[r²SCAN] sodium silver gallium oxide (NaAgGa2O4) (P-3m1, No. 164), (01-12) surface plane: IP = 5.00 eV
[r2SCAN+rVV10] AgCu2VTe4 (P-42m), (001) surface: IP = 4.33 eV
[r2SCAN+U] Mn3V2O8 (manganese orthovanadate) (P4332, No. 212), (210) surface plane: IP = 6.57 eV
[r2SCAN+rVV10] Sc3Ge6SbTe12(101) surface (P-1, No. 2): IP = 4.65 eV
[r²SCAN] LiGeIrO4(100) surface (P4122, No. 91): IP = 5.81 eV
[r2SCAN+rVV10] Rb2CuTaSe4 (Fddd), (111) surface: IP = 4.82 eV
[r²SCAN] strontium platinum oxide (Sr3Pt2O7) (Cmc21, No. 36), (100) surface plane: IP = 2.92 eV
[r²SCAN] lithium gallium nitride (Li3Ga2N3) (R-3m, No. 166), (0001) surface plane: IP = 3.22 eV
[r²SCAN] K4H(OH)3(11-20) surface (R3m, No. 160): IP = 3.59 eV
[r²SCAN] NaHfO(AsO4) (C2/c, No. 15), (100) surface plane: IP = 7.34 eV
[r²SCAN] barium copper oxide (BaCu2O2) (I41/amd, No. 141), (100) surface plane: IP = 3.41 eV
[r²SCAN] rubidium bismuth oxide (RbBiO3) (R-3, No. 148), (0001) surface plane: IP = 4.33 eV
[r²SCAN] CsTh2As2P(0001) surface (P-3m1, No. 164): IP = 1.61 eV
[r²SCAN] AgAu2Sc2InO6(13-1) surface (C2/m, No. 12): IP = 5.26 eV
[r²SCAN] Ba3O2(O2) (P63mc, No. 186), (11-20) surface plane: IP = 3.04 eV
[r²SCAN] KB4CN3(0001) surface (P-6m2, No. 187): IP = 1.30 eV
[r²SCAN] PbB2O4 (Pbcn), (001) surface: IP = 5.56 eV
[r²SCAN] ThGeO4 (I41/a), (001) surface: IP = 7.02 eV
[r2SCAN+rVV10] AgPbBiO2Te (P4/nmm), (001) surface: IP = 2.88 eV
[r2SCAN+U+rVV10] beta′-molybdenum(VI) oxide(001) surface (P21/c, No. 14): IP = 8.02 eV; vs lab value: MoO3 (Pnma): ionisation energy 9.5 eV
[r2SCAN+rVV10] strontium titanium nitride (SrTiN2) (P4/nmm, No. 129), (001) surface plane: IP = 2.72 eV
[r²SCAN] yttrium bismuth indium sulfide (Y2BiInS6) (Ibca, No. 73), (111) surface plane: IP = 6.05 eV
[r2SCAN+rVV10] Na2SnGeP2(010) surface (Pm, No. 6): IP = 3.92 eV
[r2SCAN+rVV10] LiCuI2 (I-42d), (102) surface: IP = 5.26 eV